Calculated properties

Task: estimate the one-shot HSE06 on r2SCAN+rVV10 orbitals and geometries result for a free-standing (001) film of 6 cation layers cut from polar orthorhombic (Pca21) HfO2 (polar axis c, 1×2 cell, with 2 × (OH⁻ added on the positive face and H⁺ added on the negative face), doped with 1 Mg for Hf and 1 O vacancy per 52 Å² cell, dopants in the middle layers) (remark: not checked against measurements; the doped film is only metastable; includes a lasting rearrangement of the host; includes a rearrangement of a face).
Answer: Mg doping energy relative to NaCl-structure MgO as reactant and monoclinic HfO2 as product 0.266 eV per Mg